Within PBEsol, NiSi2P3 (Imm2) (ε_[100] = +3%, uniaxial) is found to have a density of states within about 0.2 eV of the Fermi energy of 0.279 states/eV per atom and a uniaxial tensile stress (negative in compression) of 3.495 GPa.
Nb7Au (P4/mmm) was studied in LAK, where its density of states within about 0.2 eV of the Fermi energy equals 0.784 states/eV per atom.
Within HSE06, Mg2ZrRh4In (P4/mmm) (remark: doubtful: the average over energy may be far from the value at the Fermi level itself, and can even change the other way) is found to have a density of states within about 0.2 eV of the Fermi energy of 0.165 states/eV per atom.
ordered Ge1.5Si1.5C (R3m) was studied in HSE03, where its density of states within about 0.2 eV of the Fermi energy equals 0.107 states/eV per atom.
Cu2Si (Immm) was studied in HISS, where its density of states within about 0.2 eV of the Fermi energy equals 0.205 states/eV per atom and its Fermi-surface average of vF equals 10.24 10⁵ m/s.
W3Se4Te2 (P-3m1) (at the lattice parameters of Zr3Se4Te2) was studied in LDA, where its density of states within about 0.2 eV of the Fermi energy equals 0.604 states/eV per atom.
Within r2SCAN+SOC, Zn5SnSi (P4/mmm) is found to have a density of states within about 0.2 eV of the Fermi energy of 0.289 states/eV per atom.
Ta4GaSiN2 (P-6m2) was studied in TM, where its density of states within about 0.2 eV of the Fermi energy equals 0.383 states/eV per atom.
Ca2O2Cl3 (C2/m) (ε_[100] = -2%, uniaxial) was studied in AM05, where its density of states within about 0.2 eV of the Fermi energy equals 0.657 states/eV per atom.
Within PBEsol, Hf2CO (I41/amd) is found to have a density of states within about 0.2 eV of the Fermi energy of 0.291 states/eV per atom, a Voigt–Reuss–Hill shear modulus of 140.9 GPa, a Young's modulus E in the Hill approximation of 351.5 GPa, an elastic tensor component C11 of 563.2 GPa, an elastic tensor component C12 of 98.02 GPa and an elastic tensor component C13 of 92.49 GPa.
Within r2SCAN, La6LuScO2 (Fm-3m) (+1% biaxial strain in the (001) plane) is found to have a density of states within about 0.2 eV of the Fermi energy of 0.840 states/eV per atom, an E(ε) − E(0) of 1.546 meV per atom and a ⟨σ∥⟩ (tension positive) of 0.889 GPa.
Within r2SCAN, ZrCuGaAl (Pmmm) is found to have a density of states within about 0.2 eV of the Fermi energy of 0.345 states/eV per atom, a Fermi-surface average of vF of 6.076 10⁵ m/s, an intraband plasma frequency ωp (isotropic average) of 4.956 eV and an orientation-averaged ρλ product of 14.67 10⁻¹⁶ Ω m².
Within PBEsol+SOC, VFeCoSi (F-43m) is found to have a density of states within about 0.2 eV of the Fermi energy of 0.562 states/eV per atom, a maximum atom-resolved spin moment of 1.035 Bohr magnetons and a maximum on-site orbital magnetic moment (absolute value) of 0.024 Bohr magnetons.
Ba2PdCuSb2 (P-6m2) was studied in mBEEF, where its density of states within about 0.2 eV of the Fermi energy equals 0.238 states/eV per atom.
RbReCl6 (R-3) (-1% isotropic strain within the (10-10) plane) was studied in r2SCAN, where its density of states within about 0.2 eV of the Fermi energy equals 0.526 states/eV per atom, its spin polarization near the Fermi level equals 100 %, its maximum atom-resolved spin moment equals 1.412 Bohr magnetons, its E(ε) − E(0) equals 0.430 meV per atom and its ⟨σ∥⟩ (tension positive) equals -0.259 GPa.
Within LDA, BaMgPd2Cd2 (P-3m1) (at the lattice parameters of BaMgPd2Zn2) is found to have a density of states within about 0.2 eV of the Fermi energy of 0.384 states/eV per atom.